Computed values

triclinic C7H7N13O7 [P-1] | r2SCAN+rVV10 shifted to the HSE06 gap | refractive index n (λ → ∞): 1.87 | high-frequency relative permittivity: 3.50 | refractive index n (λ = 589 nm): 1.95 | static electronic birefringence: 0.613 | Δn at 589 nm: 0.722 | reciprocal dispersive power: 14
monoclinic NaErCl4 [P2/c] | r2SCAN+rVV10 shifted to the HSE06 gap | refractive index n (λ → ∞): 1.70 | high-frequency relative permittivity: 2.90 | refractive index n (λ = 589 nm): 1.73 | static electronic birefringence: 0.026 | Δn at 589 nm: 0.029 | reciprocal dispersive power: 43
cubic Fr2Pb2O3 [I213] | r2SCAN shifted to the HSE06 gap+SOC | refractive index n (λ → ∞): 2.15 | high-frequency relative permittivity: 4.64 | refractive index n (λ = 589 nm): 2.35 | threshold energy for direct absorption of 1 per micrometer: 2.02 eV | computed excess of the optical onset over the energy gap: 0.12 eV | threshold energy for direct absorption of 10 per micrometer: 3.16 eV
triclinic C12H24MnN6O8 [P-1] | r2SCAN+rVV10 shifted to the HSE06 gap | refractive index n (λ → ∞): 1.63 | high-frequency relative permittivity: 2.67 | refractive index n (λ = 589 nm): 1.66 | static electronic birefringence: 0.238 | Δn at 589 nm: 0.264 | reciprocal dispersive power: 28
PbSn2Se2S [Fmm2] | r2SCAN+rVV10 shifted to the HSE06 gap | refractive index n (λ → ∞): 6.14 | high-frequency relative permittivity: 37.7 | refractive index n (λ = 589 nm): 5.02 | static electronic birefringence: 0.331 | Δn at 589 nm: 0.633 | threshold energy for direct absorption of 1 per micrometer: 0.29 eV
orthorhombic CdCoBr4 [C2221] | r2SCAN+U+rVV10 shifted to the HSE06 gap | refractive index n (λ → ∞): 1.90 | high-frequency relative permittivity: 3.61 | refractive index n (λ = 589 nm): 1.96 | static electronic birefringence: 0.065 | Δn at 589 nm: 0.072 | reciprocal dispersive power: 22
P-phase NaNbO3 [Pbcm] | r2SCAN shifted to the HSE06 gap | refractive index n (λ → ∞): 2.15 | high-frequency relative permittivity: 4.61 | refractive index n (λ = 589 nm): 2.22 | static electronic birefringence: 0.064 | Δn at 589 nm: 0.078 | reciprocal dispersive power: 21
Fr2US4 [I4/mmm] | r2SCAN+rVV10 shifted to the HSE06 gap | refractive index n (λ → ∞): 2.60 | high-frequency relative permittivity: 6.74 | refractive index n (λ = 589 nm): 2.07 | static electronic birefringence: 0.251 | Δn at 589 nm: 1.592 | threshold energy for direct absorption of 1 per micrometer: 1.39 eV
thenardite-type Ag2SO4 | r2SCAN shifted to the HSE06 gap | refractive index n (λ → ∞): 1.80 | high-frequency relative permittivity: 3.24 | refractive index n (λ = 589 nm): 1.83 | static electronic birefringence: 0.031 | Δn at 589 nm: 0.035 | reciprocal dispersive power: 43; vs lab value: refractive index = 1.758
Hg(HF)2(AsF6)2 [P-1] | r2SCAN+rVV10 shifted to the HSE06 gap | refractive index n (λ → ∞): 1.46 | high-frequency relative permittivity: 2.12 | refractive index n (λ = 589 nm): 1.46 | static electronic birefringence: 0.024 | Δn at 589 nm: 0.025 | reciprocal dispersive power: 74
trigonal AlCrWO6 [P-31c] | r2SCAN+U shifted to the HSE06 gap | refractive index n (λ → ∞): 2.27 | high-frequency relative permittivity: 5.14 | refractive index n (λ = 589 nm): 2.36 | static electronic birefringence: 0.048 | Δn at 589 nm: 0.037 | reciprocal dispersive power: 17
K3Yb(BO3)2 [Pnnm] | r2SCAN shifted to the HSE06 gap | refractive index n (λ → ∞): 1.58 | high-frequency relative permittivity: 2.49 | refractive index n (λ = 589 nm): 1.59 | static electronic birefringence: 0.038 | Δn at 589 nm: 0.041 | reciprocal dispersive power: 65
monoclinic YAuS2 [C2/c] | r2SCAN+rVV10 shifted to the HSE06 gap | refractive index n (λ → ∞): 2.52 | high-frequency relative permittivity: 6.34 | refractive index n (λ = 589 nm): 2.72 | static electronic birefringence: 0.301 | Δn at 589 nm: 0.403 | threshold energy for direct absorption of 1 per micrometer: 2.66 eV
cubic BaSrMgTeO6 [F-43m] | r2SCAN shifted to the HSE06 gap | refractive index n (λ → ∞): 1.87 | high-frequency relative permittivity: 3.50 | refractive index n (λ = 589 nm): 1.90 | reciprocal dispersive power: 49 | threshold energy for direct absorption of 1 per micrometer: 4.84 eV | computed excess of the optical onset over the energy gap: 0.66 eV
orthorhombic AgCr(SeO3)2 [Pna21] | r2SCAN+U shifted to the HSE06 gap | refractive index n (λ → ∞): 2.00 | high-frequency relative permittivity: 3.99 | refractive index n (λ = 589 nm): 2.05 | static electronic birefringence: 0.075 | Δn at 589 nm: 0.085 | reciprocal dispersive power: 29
orthorhombic TlNpTaO6 [Imma] | r2SCAN shifted to the HSE06 gap | refractive index n (λ → ∞): 2.13 | high-frequency relative permittivity: 4.53 | refractive index n (λ = 589 nm): 2.20 | static electronic birefringence: 0.013 | Δn at 589 nm: 0.021 | reciprocal dispersive power: 20
monoclinic Na3CeSb2Te6 [C2/m] | r2SCAN+rVV10 shifted to the HSE06 gap | refractive index n (λ → ∞): 3.11 | high-frequency relative permittivity: 9.68 | refractive index n (λ = 589 nm): 3.64 | static electronic birefringence: 0.320 | Δn at 589 nm: 0.570 | threshold energy for direct absorption of 1 per micrometer: 2.62 eV
PbRuF5 [C2/c] | r2SCAN shifted to the HSE06 gap | refractive index n (λ → ∞): 1.70 | high-frequency relative permittivity: 2.90 | refractive index n (λ = 589 nm): 1.74 | static electronic birefringence: 0.050 | Δn at 589 nm: 0.059 | threshold energy for direct absorption of 1 per micrometer: 3.62 eV
Cs6CaCl8 [R-3] | r2SCAN+rVV10 shifted to the HSE06 gap | refractive index n (λ → ∞): 1.62 | high-frequency relative permittivity: 2.62 | refractive index n (λ = 589 nm): 1.64 | static electronic birefringence: 0.003 | Δn at 589 nm: 0.003 | reciprocal dispersive power: 48
trigonal Hg3SnTe2F6 [P-3m1] | r2SCAN+rVV10 shifted to the HSE06 gap | refractive index n (λ → ∞): 2.30 | high-frequency relative permittivity: 5.30 | refractive index n (λ = 589 nm): 2.49 | static electronic birefringence: 0.100 | Δn at 589 nm: 0.119 | reciprocal dispersive power: 8.9
monoclinic NaSrVS4 [P21/m] | r2SCAN shifted to the HSE06 gap | refractive index n (λ → ∞): 2.43 | high-frequency relative permittivity: 5.90 | refractive index n (λ = 589 nm): 2.76 | static electronic birefringence: 0.094 | Δn at 589 nm: 0.140 | threshold energy for direct absorption of 1 per micrometer: 2.50 eV
orthorhombic Rb2Pd3HfS6 [Fmmm] | r2SCAN shifted to the HSE06 gap | refractive index n (λ → ∞): 2.50 | high-frequency relative permittivity: 6.25 | refractive index n (λ = 589 nm): 2.77 | static electronic birefringence: 0.196 | Δn at 589 nm: 0.320 | threshold energy for direct absorption of 1 per micrometer: 2.71 eV
tetragonal Cs5Au4I [P4/mmm] | r2SCAN shifted to the HSE06 gap+SOC | refractive index n (λ → ∞): 2.30 | high-frequency relative permittivity: 5.29 | refractive index n (λ = 589 nm): 2.67 | static electronic birefringence: 0.009 | Δn at 589 nm: 0.012 | threshold energy for direct absorption of 1 per micrometer: 1.93 eV
rhombohedral PaOSeI [R3m] | r2SCAN+rVV10 shifted to the HSE06 gap | refractive index n (λ → ∞): 2.94 | high-frequency relative permittivity: 8.63 | refractive index n (λ = 589 nm): 3.68 | static electronic birefringence: 0.159 | Δn at 589 nm: 0.089 | threshold energy for direct absorption of 1 per micrometer: 1.75 eV